Simulation summary

Calculations on hexagonal Cs3Al2H9 in P6_3/mmc with r²SCAN yield a mean Bader basin volume (Cs) of 37.8 Å³, a mean Bader basin volume (Al) of 4.6 Å³ and a mean Bader basin volume (H) of 13.6 Å³.
Calculations on monoclinic Pr3RuI3 in P2_1/m with r2SCAN+rVV10 yield a plasma frequency of 0.35 eV, a rms Fermi velocity of 1.47 ×10⁵ m/s, a resistivity times mean free path of 663 ×10⁻¹⁶ Ω m², a lowest plasma frequency of 0.19 eV, a highest plasma frequency of 0.52 eV and a resistivity times mean free path along best axis of 322 ×10⁻¹⁶ Ω m².
With r²SCAN, we obtain for the 119Sn nuclear gamma resonance (NGR) spectrum of hexagonal La3NiGa3Sn2 in P-62m an isomer shift against CaSnO3 or SnO2 (Sn) of 2.06 mm/s, a quadrupole splitting (Sn) of 1.87 mm/s, a field gradient Vzz (Sn) of -22.6 ×10²¹ V/m² and a field gradient's asymmetry (Sn) of 0.00.
Calculations on hexagonal Hf2Ta2Al3 in P6/mmm with r²SCAN yield a permittivity at 633 nm (ε1) of -4.3 and a permittivity at 633 nm (ε2) of 30.